DFT results

adsorbate-free Cu (100) facet, surface Cu atom (bonded to 8 Cu, and to C of the adsorbate; 0.1 Å above the adsorbate-free surface's top heavy atom; one of 2 alike) beside the adsorbed product of the step AlMe3 → AlMe2* + Me*, areal coverage of 0.99 per square nanometer by r2SCAN ΔSCF on r2SCAN+rVV10 geometries (remark: its lab check passed, but had no case like this; the product may have lower forms) → Cu 2p3/2 core-level binding energy relative to EF (calibrated against one experimental peak) 932.55 eV, Cu 2p3/2 CLS relative to the substrate component -0.25 eV, ΔBE_initial(Cu 2p3/2) vs. substrate peak -0.34 eV, Cu 2p3/2 final-state shift vs. the substrate line 0.09 eV